Relaxed structures from a DFT study of these cases:
- a Si dangling bond (backed by three Si) with P in place of the Si near the interface of nitrided SiO2 on Si(001)
- a Si dangling bond (backed by three Si) near the interface of nitrided SiO2 on Si(001)

They can include metastable forms and reference structures, such as a clean host or a free molecule. Learned potentials proposed many of the starting structures, and made any amorphous part.

A periodic cell (H4N9O79PSi168, charge -2), relaxed in r2SCAN:
261
Lattice="12.1738 0 0 0 12.1738 0 0.1774 0.0424 29.7856" pbc="T T T"
O 0.756 5.759 0.13
O 4.862 9.843 0.146
O 7.217 2.589 0.277
Si 10.698 11.714 0.343
Si 1.615 0.283 0.376
Si 8.765 3.042 0.564
O 1.298 3.378 0.609
Si 4.038 5.37 0.558
Si 10.771 7.863 0.595
Si 6.36 10.352 0.613
Si 5.789 1.913 0.673
Si 8.495 6.993 0.736
Si 3.422 9.274 0.728
Si 0.069 6.323 1.566
Si 9.79 1.253 1.739
Si 1.412 2.201 1.75
Si 10.941 9.86 1.8
Si 4.862 3.657 1.914
Si 8.615 4.959 1.885
Si 3.759 7.282 1.873
Si 7.346 8.635 1.911
Si 6.109 0.028 1.997
Si 2.422 10.929 1.97
Si 11.646 1.839 3.098
Si 10.558 5.446 3.095
Si 1.836 6.743 3.119
Si 8.028 0.61 3.22
Si 3.076 2.966 3.25
Si 6.747 4.318 3.205
Si 5.555 7.91 3.248
Si 9.171 9.269 3.246
Si 0.591 10.294 3.24
Si 4.245 11.633 3.301
Si 0.033 0.021 4.523
Si 7.382 2.467 4.54
Si 11.046 3.647 4.523
Si 2.437 4.877 4.485
Si 9.851 7.317 4.456
Si 6.148 6.1 4.615
Si 1.25 8.495 4.581
Si 4.897 9.751 4.575
Si 3.699 1.241 4.688
Si 8.578 11.015 4.662
Si 9.207 3.079 5.901
Si 0.662 4.271 5.91
Si 4.272 5.479 5.892
Si 8.021 6.72 5.89
Si 11.6 7.909 5.921
Si 3.082 9.124 5.934
Si 6.723 10.369 5.947
Si 1.834 0.611 5.953
Si 5.572 1.856 5.954
Si 10.426 11.606 5.966
Si 6.139 0.016 7.303
Si 9.801 1.264 7.29
Si 1.261 2.463 7.293
Si 4.919 3.683 7.283
Si 8.598 4.902 7.268
Si 0.046 6.092 7.279
Si 3.692 7.294 7.28
Si 7.362 8.525 7.265
Si 11.013 9.74 7.287
Si 2.468 10.948 7.292
Si 7.98 0.623 8.638
Si 3.093 3.065 8.65
Si 6.753 4.307 8.627
Si 5.529 7.909 8.625
Si 9.18 9.131 8.639
Si 4.299 11.571 8.642
Si 11.617 1.866 8.662
Si 10.411 5.508 8.652
Si 1.869 6.697 8.653
Si 0.662 10.331 8.663
Si 3.684 1.225 9.994
Si 7.369 2.464 9.972
Si 11.036 3.701 10.019
Si 2.507 4.896 10.033
Si 6.147 6.116 10.033
Si 9.782 7.317 10.038
Si 1.255 8.505 10.039
Si 4.892 9.725 9.995
Si 8.576 10.958 9.997
Si 0.059 12.184 9.985
Si 5.53 1.849 11.303
Si 9.194 3.09 11.329
Si 6.73 10.331 11.327
Si 10.419 11.56 11.334
Si 1.871 0.601 11.369
Si 0.692 4.275 11.399
Si 4.325 5.54 11.413
Si 7.964 6.697 11.424
Si 11.597 7.923 11.414
Si 3.078 9.124 11.397
Si 9.855 1.26 12.615
Si 6.085 12.169 12.62
Si 1.333 2.432 12.741
Si 4.985 3.673 12.682
Si 7.336 8.544 12.748
Si 8.575 4.845 12.774
Si 12.214 6.085 12.765
Si 3.706 7.355 12.831
Si 10.994 9.774 12.765
Si 2.414 10.935 12.754
Si 7.972 0.653 13.827
Si 4.27 11.552 14.028
Si 11.655 1.811 14.052
Si 3.226 3.036 14.06
Si 10.413 5.411 14.136
Si 9.153 9.186 14.102
Si 6.748 4.21 14.15
Si 1.826 6.725 14.155
Si 5.562 7.977 14.201
Si 0.607 10.358 14.206
Si 8.547 11.154 15.305
Si 3.862 1.201 15.418
Si 7.35 2.271 15.378
Si 2.522 4.836 15.381
Si 9.776 7.289 15.378
Si 12.222 0.063 15.543
Si 11.032 3.557 15.499
Si 6.149 6.039 15.506
Si 1.178 8.519 15.6
Si 4.946 9.898 15.552
Si 10.131 0.029 16.692
P 5.767 1.301 16.736
Si 9.338 2.405 16.667
Si 0.876 3.859 16.715
Si 4.159 5.83 16.739
Si 7.913 6.987 16.719
Si 6.601 11.299 16.658
Si 1.922 0.931 16.75
Si 3.179 8.898 16.807
Si 11.366 8.079 16.881
O 7.234 8.511 17
H 10.779 9.445 16.971
O 3.706 7.369 17.067
O 1.421 2.411 17.299
O 0.719 4.879 17.985
O 2.342 12.178 18.048
O 9.002 3.232 18.1
O 4.224 5.178 18.244
N 9.956 11.362 18.246
N 7.168 10.852 18.329
O 0.414 10.501 18.387
Si 7.033 9.144 18.492
N 3 9.501 18.457
Si 1.953 10.812 18.828
Si 8.395 6.725 19.016
O 5.569 8.762 19.03
Si 8.464 11.689 19.086
Si 11.184 7.481 19.228
Si 11.191 10.596 19.202
O 8.196 1.114 19.318
O 8.13 8.328 19.396
Si 8.365 2.72 19.499
Si 0.832 5.237 19.551
O 7.127 5.898 19.58
Si 4.072 8.758 19.609
N 9.932 6.228 19.681
O 0.418 6.805 19.732
Si 3.803 5.611 19.75
O 6.895 3.323 19.877
O 3.718 7.215 19.97
N 10.965 9.034 20.047
O 2.332 5.007 20.107
O 11.871 4.367 20.318
O 1.949 11.034 20.432
O 11.329 11.714 20.396
Si 6.537 4.758 20.549
O 8.744 11.156 20.604
Si 10.347 4.822 20.705
O 4.939 4.945 20.703
N 9.38 3.318 20.794
O 4.053 9.642 20.978
Si 10.068 11.68 21.415
Si 2.915 10.585 21.645
Si 10.732 9.026 21.777
O 7.335 4.991 21.948
O 9.807 0.904 22.088
O 9.429 8.19 22.242
Si 9.298 2.411 22.299
O 10.464 5.356 22.259
O 3.466 11.954 22.304
O 10.466 10.504 22.425
O 12.038 8.486 22.578
O 2.174 9.712 22.773
O 7.837 2.248 23.031
O 5.842 0.512 23.081
O 10.374 3.013 23.332
Si 7.049 5.645 23.395
Si 10.978 4.493 23.536
O 5.45 5.538 23.479
O 7.441 7.21 23.549
Si 4.304 0.323 23.559
O 0.414 4.446 23.606
Si 0.944 9.111 23.611
Si 8.75 8.164 23.723
Si 6.984 1.233 23.984
O 2.894 5.24 23.996
O 3.85 1.776 24.152
O 8.392 9.647 24.302
O 7.788 4.774 24.544
O 7.918 0.073 24.562
Si 4.365 5.434 24.639
O 1.42 7.91 24.581
O 0.365 10.279 24.555
Si 1.569 4.642 24.711
H 9.674 7.529 24.655
O 4.157 11.396 24.738
O 10.369 5.027 24.929
O 10.288 11.453 25.077
O 6.18 1.96 25.231
Si 8.734 10.996 25.153
Si 4.622 2.46 25.439
O 1.879 3.296 25.539
O 4.657 4.083 25.486
O 4.499 6.795 25.502
Si 8.968 4.627 25.654
Si 11.659 10.917 25.736
O 1.099 5.657 25.854
O 5.358 9.39 25.89
Si 0.89 7.229 25.952
Si 4.357 10.655 26.147
O 11.492 7.437 26.21
O 9.042 3.127 26.253
Si 5.256 7.862 26.465
O 0.354 12.047 26.486
O 2.976 10.004 26.71
O 8.366 10.76 26.704
O 6.731 7.345 26.786
N 3.767 2.044 26.893
O 8.702 5.639 26.862
O 11.248 9.871 26.887
Si 2.282 2.935 27.073
O 1.69 7.789 27.222
O 9.204 8.186 27.229
O 4.854 11.753 27.243
Si 10.802 8.393 27.314
O 10.79 1.475 27.455
Si 8.137 7.004 27.492
Si 9.388 2.252 27.589
O 1.139 2.022 27.713
Si 2.86 8.743 27.738
Si 12.237 0.837 27.764
N 8.225 1.036 27.85
H 7.259 1.342 27.845
O 4.287 7.956 27.761
O 2.336 4.249 28.038
Si 4.206 0.848 28.052
Si 8.443 11.538 28.129
O 9.54 3.299 28.831
O 11.339 8.076 28.784
O 9.87 11.324 28.887
O 2.937 0.409 28.955
O 5.344 1.484 29.005
O 7.295 10.832 29.02
O 7.923 6.804 29.061
H 5.115 5.602 29.172
O 2.556 9.191 29.241
N 0.21 0.104 29.338
Si 2.097 4.69 29.608

A periodic cell (H4N9O79PSi168, charge -1, net moment 1 μB), relaxed in r2SCAN:
261
Lattice="12.1738 0 0 0 12.1738 0 0.1774 0.0424 29.7856" pbc="T T T"
O 0.748 5.76 0.134
O 4.861 9.841 0.158
O 7.215 2.587 0.293
Si 10.695 11.714 0.339
Si 1.612 0.282 0.373
Si 8.764 3.042 0.562
O 1.292 3.389 0.627
Si 4.034 5.372 0.555
Si 10.768 7.868 0.596
Si 6.359 10.355 0.611
Si 5.784 1.91 0.672
Si 8.489 6.991 0.734
Si 3.417 9.272 0.725
Si 0.071 6.33 1.565
Si 9.791 1.252 1.739
Si 1.412 2.2 1.751
Si 10.942 9.864 1.806
Si 4.858 3.657 1.91
Si 8.613 4.958 1.887
Si 3.758 7.282 1.875
Si 7.347 8.637 1.909
Si 6.107 0.028 2.001
Si 2.42 10.929 1.97
Si 11.645 1.836 3.102
Si 10.56 5.439 3.094
Si 1.839 6.745 3.123
Si 8.028 0.609 3.221
Si 6.743 4.317 3.204
Si 5.557 7.91 3.247
Si 9.169 9.273 3.248
Si 0.594 10.294 3.245
Si 3.078 2.964 3.252
Si 4.244 11.633 3.302
Si 0.035 0.018 4.529
Si 7.382 2.467 4.539
Si 11.052 3.644 4.524
Si 2.435 4.876 4.488
Si 9.855 7.318 4.452
Si 6.15 6.099 4.61
Si 1.252 8.496 4.585
Si 4.899 9.751 4.574
Si 3.701 1.239 4.691
Si 8.58 11.017 4.664
Si 9.209 3.075 5.898
Si 0.663 4.27 5.913
Si 4.273 5.479 5.889
Si 8.026 6.716 5.882
Si 11.603 7.909 5.922
Si 3.087 9.124 5.933
Si 6.725 10.369 5.946
Si 1.837 0.612 5.956
Si 5.575 1.854 5.954
Si 10.429 11.604 5.967
Si 6.142 0.015 7.307
Si 9.805 1.262 7.291
Si 1.264 2.463 7.295
Si 4.921 3.683 7.283
Si 8.604 4.901 7.269
Si 0.048 6.093 7.281
Si 3.694 7.293 7.281
Si 7.37 8.524 7.263
Si 11.018 9.74 7.29
Si 2.473 10.948 7.291
Si 7.984 0.621 8.64
Si 6.756 4.306 8.627
Si 5.536 7.905 8.624
Si 9.183 9.132 8.643
Si 4.302 11.571 8.643
Si 11.62 1.864 8.662
Si 3.096 3.065 8.65
Si 10.414 5.507 8.655
Si 1.872 6.697 8.654
Si 0.669 10.329 8.662
Si 3.688 1.225 9.993
Si 7.373 2.463 9.969
Si 11.041 3.699 10.019
Si 2.51 4.895 10.033
Si 6.152 6.114 10.031
Si 9.784 7.317 10.038
Si 1.259 8.505 10.04
Si 4.898 9.724 9.991
Si 8.58 10.958 9.998
Si 0.064 12.181 9.983
Si 5.533 1.848 11.301
Si 9.198 3.09 11.328
Si 6.733 10.33 11.326
Si 10.426 11.559 11.334
Si 1.875 0.6 11.368
Si 0.696 4.275 11.4
Si 4.329 5.539 11.413
Si 7.968 6.697 11.423
Si 11.6 7.923 11.414
Si 3.084 9.121 11.396
Si 9.86 1.258 12.613
Si 6.088 12.169 12.62
Si 1.337 2.43 12.741
Si 4.989 3.672 12.683
Si 7.338 8.544 12.75
Si 2.418 10.935 12.75
Si 8.579 4.843 12.775
Si 12.218 6.085 12.764
Si 3.71 7.355 12.833
Si 10.997 9.772 12.766
Si 7.975 0.651 13.823
Si 11.659 1.81 14.048
Si 4.273 11.551 14.025
Si 3.228 3.036 14.057
Si 10.416 5.411 14.136
Si 9.155 9.183 14.104
Si 6.753 4.211 14.151
Si 1.829 6.727 14.152
Si 5.566 7.977 14.205
Si 0.612 10.356 14.201
Si 8.547 11.153 15.299
Si 3.863 1.2 15.414
Si 7.351 2.268 15.373
Si 2.524 4.837 15.377
Si 9.779 7.287 15.38
Si 12.222 0.06 15.539
Si 11.032 3.555 15.495
Si 6.153 6.039 15.508
Si 1.179 8.52 15.599
Si 4.949 9.897 15.552
Si 10.133 0.023 16.692
Si 1.923 0.928 16.748
P 5.768 1.302 16.73
Si 9.336 2.405 16.668
Si 0.877 3.862 16.714
Si 4.161 5.828 16.739
Si 7.915 6.988 16.725
Si 6.604 11.298 16.656
Si 3.179 8.899 16.809
Si 11.369 8.081 16.882
H 10.786 9.45 16.95
O 3.707 7.369 17.05
O 7.239 8.514 16.995
O 1.421 2.41 17.287
O 0.72 4.882 17.979
O 2.343 12.17 18.037
O 9.006 3.232 18.096
O 4.221 5.177 18.241
N 9.956 11.359 18.242
N 7.169 10.854 18.322
O 0.411 10.5 18.384
Si 7.032 9.145 18.49
N 2.998 9.498 18.455
Si 1.951 10.809 18.828
Si 8.393 6.726 19.024
O 5.566 8.764 19.02
Si 8.464 11.691 19.084
Si 11.183 7.483 19.232
Si 11.191 10.597 19.205
O 8.196 1.117 19.305
O 8.13 8.331 19.393
Si 8.366 2.722 19.498
Si 0.831 5.238 19.548
O 7.124 5.9 19.581
Si 4.072 8.758 19.61
N 9.932 6.232 19.68
O 0.418 6.807 19.725
Si 3.802 5.609 19.75
O 6.896 3.326 19.869
O 3.719 7.214 19.962
N 10.963 9.035 20.048
O 2.33 5.006 20.102
O 11.868 4.367 20.307
O 1.949 11.033 20.43
O 11.325 11.718 20.393
Si 6.536 4.758 20.55
O 8.742 11.159 20.6
Si 10.346 4.822 20.705
O 4.937 4.942 20.7
N 9.378 3.32 20.792
O 4.051 9.642 20.977
Si 10.066 11.683 21.416
Si 2.913 10.585 21.646
Si 10.729 9.028 21.781
O 7.332 4.99 21.948
O 9.802 0.908 22.085
O 9.424 8.192 22.241
Si 9.292 2.414 22.3
O 10.467 5.356 22.255
O 3.465 11.954 22.303
O 10.464 10.506 22.424
O 12.034 8.487 22.579
O 2.17 9.711 22.772
O 7.831 2.25 23.029
O 5.838 0.511 23.084
O 10.367 3.016 23.333
Si 7.045 5.645 23.396
Si 10.977 4.494 23.535
O 5.447 5.537 23.481
O 7.437 7.211 23.549
Si 4.3 0.323 23.561
O 0.413 4.441 23.605
Si 0.943 9.11 23.613
Si 8.744 8.166 23.723
Si 6.981 1.234 23.985
O 2.89 5.239 24
O 3.846 1.776 24.155
O 8.387 9.649 24.302
O 7.787 4.775 24.544
O 7.919 0.078 24.564
Si 4.362 5.433 24.642
O 1.417 7.908 24.583
O 0.364 10.276 24.56
Si 1.565 4.64 24.712
H 9.669 7.533 24.656
O 4.151 11.397 24.741
O 10.368 5.032 24.927
O 10.286 11.451 25.081
O 6.179 1.961 25.234
Si 8.731 10.997 25.152
Si 4.621 2.46 25.439
O 1.873 3.294 25.544
O 4.653 4.083 25.491
O 4.497 6.792 25.508
Si 8.968 4.631 25.651
Si 11.658 10.916 25.739
O 1.09 5.654 25.855
O 5.353 9.389 25.892
Si 0.887 7.227 25.953
Si 4.352 10.654 26.146
O 11.489 7.439 26.217
O 9.044 3.131 26.254
Si 5.253 7.862 26.466
O 0.353 12.048 26.488
O 2.971 10.004 26.713
O 8.361 10.761 26.704
O 6.729 7.349 26.792
N 3.765 2.044 26.897
O 8.704 5.642 26.861
O 11.249 9.875 26.897
Si 2.28 2.933 27.075
O 1.688 7.783 27.225
O 9.203 8.19 27.241
O 4.85 11.749 27.247
Si 10.801 8.397 27.317
O 10.789 1.478 27.466
Si 8.136 7.005 27.49
Si 9.387 2.256 27.587
O 1.141 2.021 27.725
Si 2.856 8.741 27.736
Si 12.237 0.838 27.764
H 7.258 1.342 27.815
O 4.286 7.958 27.766
N 8.224 1.04 27.852
O 2.332 4.246 28.045
Si 4.203 0.846 28.05
Si 8.438 11.541 28.125
O 9.536 3.303 28.833
O 11.337 8.081 28.791
O 9.862 11.323 28.893
O 2.938 0.408 28.962
O 5.341 1.48 29.01
O 7.291 10.839 29.023
O 7.923 6.798 29.062
H 5.113 5.605 29.173
O 2.552 9.187 29.243
N 0.208 0.102 29.342
Si 2.091 4.692 29.609

A periodic cell (H4N9O79PSi168), relaxed in r2SCAN:
261
Lattice="12.1738 0 0 0 12.1738 0 0.1774 0.0424 29.7856" pbc="T T T"
O 0.751 5.764 0.134
O 4.865 9.839 0.17
O 7.219 2.585 0.312
Si 10.699 11.713 0.337
Si 1.615 0.283 0.372
Si 8.768 3.041 0.561
O 1.29 3.405 0.649
Si 4.037 5.374 0.556
Si 10.77 7.873 0.599
Si 6.364 10.357 0.611
Si 5.785 1.907 0.671
Si 8.49 6.988 0.733
Si 3.418 9.272 0.724
Si 0.078 6.332 1.561
Si 9.795 1.251 1.738
Si 1.414 2.201 1.753
Si 10.946 9.867 1.814
Si 4.858 3.656 1.909
Si 8.615 4.957 1.891
Si 3.76 7.283 1.878
Si 7.352 8.637 1.909
Si 6.108 0.028 2.005
Si 2.423 10.929 1.97
Si 11.646 1.832 3.107
Si 10.563 5.433 3.096
Si 1.843 6.747 3.127
Si 8.031 0.608 3.222
Si 6.742 4.315 3.203
Si 5.561 7.91 3.247
Si 3.082 2.961 3.256
Si 9.169 9.277 3.252
Si 0.599 10.294 3.25
Si 4.245 11.633 3.304
Si 0.039 0.016 4.537
Si 7.383 2.467 4.54
Si 11.059 3.641 4.527
Si 2.433 4.875 4.491
Si 9.861 7.319 4.452
Si 6.153 6.097 4.607
Si 1.257 8.497 4.591
Si 4.903 9.751 4.575
Si 3.705 1.237 4.694
Si 8.583 11.019 4.667
Si 9.211 3.071 5.897
Si 0.665 4.269 5.919
Si 4.274 5.479 5.886
Si 8.033 6.712 5.877
Si 11.607 7.909 5.926
Si 3.092 9.124 5.933
Si 6.728 10.37 5.947
Si 1.841 0.612 5.96
Si 5.578 1.852 5.956
Si 10.434 11.602 5.97
Si 6.146 0.014 7.313
Si 9.809 1.26 7.293
Si 1.265 2.461 7.3
Si 4.922 3.683 7.283
Si 8.609 4.899 7.273
Si 0.051 6.093 7.286
Si 3.696 7.291 7.283
Si 7.38 8.523 7.263
Si 11.024 9.741 7.296
Si 2.478 10.947 7.291
Si 7.989 0.619 8.644
Si 6.758 4.305 8.63
Si 5.543 7.902 8.623
Si 9.187 9.133 8.648
Si 4.305 11.571 8.646
Si 11.623 1.862 8.665
Si 3.098 3.063 8.653
Si 10.418 5.505 8.661
Si 1.875 6.698 8.657
Si 0.677 10.328 8.664
Si 3.691 1.225 9.994
Si 7.376 2.46 9.968
Si 11.045 3.696 10.021
Si 2.513 4.894 10.035
Si 6.157 6.113 10.032
Si 9.788 7.317 10.039
Si 1.264 8.504 10.043
Si 4.905 9.723 9.987
Si 8.585 10.958 10.001
Si 0.07 12.179 9.983
Si 5.536 1.847 11.301
Si 9.201 3.088 11.329
Si 6.737 10.329 11.327
Si 10.434 11.557 11.335
Si 1.878 0.599 11.369
Si 0.701 4.273 11.403
Si 4.332 5.537 11.414
Si 7.972 6.697 11.423
Si 11.604 7.922 11.415
Si 3.091 9.118 11.396
Si 9.864 1.255 12.613
Si 6.092 12.169 12.623
Si 1.342 2.428 12.742
Si 4.994 3.67 12.686
Si 2.424 10.933 12.748
Si 8.583 4.842 12.778
Si 12.222 6.085 12.765
Si 3.715 7.355 12.836
Si 7.342 8.545 12.754
Si 11.001 9.771 12.769
Si 7.979 0.649 13.821
Si 11.664 1.808 14.046
Si 4.278 11.549 14.025
Si 3.23 3.035 14.057
Si 10.42 5.41 14.137
Si 9.159 9.18 14.106
Si 6.758 4.212 14.153
Si 1.833 6.727 14.152
Si 5.57 7.977 14.209
Si 0.618 10.353 14.198
Si 8.55 11.151 15.297
Si 3.867 1.198 15.413
Si 7.354 2.266 15.371
Si 2.528 4.836 15.376
Si 9.785 7.285 15.384
Si 12.225 0.056 15.537
Si 11.035 3.553 15.494
Si 6.16 6.039 15.512
Si 1.183 8.521 15.6
Si 4.954 9.896 15.553
Si 1.925 0.925 16.749
P 5.773 1.303 16.725
Si 9.337 2.404 16.67
Si 0.881 3.862 16.716
Si 4.165 5.825 16.741
Si 7.921 6.988 16.731
Si 6.61 11.296 16.656
Si 10.137 12.19 16.694
Si 3.183 8.899 16.813
Si 11.376 8.081 16.885
H 10.794 9.452 16.93
O 3.712 7.368 17.035
O 7.248 8.516 16.991
O 1.423 2.408 17.278
O 0.726 4.885 17.975
O 2.346 12.162 18.031
O 9.012 3.233 18.094
O 4.223 5.176 18.24
N 9.958 11.354 18.239
N 7.172 10.853 18.318
O 0.413 10.498 18.383
Si 7.035 9.144 18.489
N 3 9.494 18.454
Si 1.952 10.805 18.831
Si 8.395 6.727 19.033
O 5.566 8.762 19.011
Si 8.467 11.691 19.084
Si 11.186 7.484 19.239
Si 11.194 10.595 19.209
O 8.2 1.118 19.294
O 8.133 8.333 19.392
Si 8.37 2.722 19.498
Si 0.835 5.238 19.548
O 7.126 5.902 19.584
Si 4.077 8.757 19.613
N 9.935 6.233 19.68
O 0.423 6.808 19.721
Si 3.805 5.607 19.753
O 6.9 3.327 19.864
O 3.723 7.212 19.959
O 2.333 5.003 20.099
N 10.966 9.036 20.05
O 11.87 4.366 20.3
O 1.953 11.03 20.43
O 11.326 11.72 20.392
Si 6.539 4.755 20.553
O 8.745 11.16 20.598
Si 10.35 4.82 20.706
O 4.941 4.938 20.699
N 9.382 3.32 20.791
O 4.056 9.643 20.975
Si 10.068 11.685 21.417
Si 2.916 10.583 21.649
Si 10.73 9.028 21.787
O 7.335 4.987 21.95
O 9.803 0.91 22.084
O 9.424 8.193 22.242
Si 9.293 2.415 22.303
O 10.474 5.356 22.254
O 3.465 11.951 22.308
O 10.466 10.509 22.425
O 12.035 8.487 22.583
O 2.175 9.702 22.771
O 7.83 2.25 23.029
O 5.84 0.508 23.087
O 10.367 3.018 23.334
Si 7.046 5.644 23.398
Si 10.981 4.494 23.535
O 5.448 5.533 23.484
Si 4.302 0.322 23.563
O 0.416 4.44 23.609
O 7.438 7.209 23.55
Si 0.946 9.108 23.615
Si 8.745 8.165 23.724
Si 6.983 1.233 23.985
O 2.893 5.236 24.005
O 3.849 1.776 24.158
O 8.387 9.648 24.304
O 7.788 4.774 24.548
O 7.924 0.08 24.566
Si 4.364 5.431 24.645
O 1.415 7.907 24.589
O 0.371 10.278 24.56
Si 1.567 4.638 24.716
H 9.67 7.534 24.659
O 4.152 11.398 24.746
O 10.371 5.035 24.927
O 10.289 11.448 25.086
O 6.183 1.958 25.238
Si 8.733 10.996 25.151
Si 4.625 2.459 25.44
O 1.872 3.29 25.549
O 4.655 4.082 25.497
O 4.5 6.789 25.512
Si 8.973 4.633 25.65
Si 11.662 10.914 25.739
O 1.095 5.65 25.862
O 5.355 9.387 25.896
Si 0.887 7.222 25.958
Si 4.354 10.651 26.148
O 11.49 7.43 26.229
O 9.051 3.133 26.256
Si 5.254 7.86 26.47
O 0.355 12.048 26.492
O 2.972 10.004 26.718
O 8.361 10.762 26.706
O 6.73 7.349 26.802
N 3.769 2.041 26.9
O 8.709 5.643 26.864
O 11.257 9.873 26.9
Si 2.285 2.929 27.076
O 1.687 7.781 27.232
O 9.206 8.193 27.255
Si 10.804 8.397 27.321
O 4.853 11.744 27.254
O 10.795 1.481 27.48
Si 8.139 7.004 27.491
Si 9.392 2.259 27.587
O 1.151 2.017 27.739
Si 2.857 8.739 27.736
Si 12.242 0.838 27.765
H 7.264 1.339 27.783
O 4.287 7.957 27.771
N 8.23 1.043 27.856
Si 4.208 0.843 28.05
O 2.337 4.24 28.052
Si 8.441 11.543 28.123
O 9.537 3.306 28.836
O 11.339 8.088 28.801
O 9.862 11.321 28.898
O 2.946 0.408 28.973
O 5.345 1.478 29.013
O 7.295 10.844 29.027
O 7.928 6.791 29.066
H 5.122 5.613 29.18
O 2.554 9.185 29.246
N 0.212 0.1 29.348
Si 2.094 4.693 29.609
